Within r2SCAN, L12 VPd₃ (+2.4% (111) biaxial strain) (remark: not the ground state; doubtful) is found to have a strain normal to the (111) plane of -1.296 %.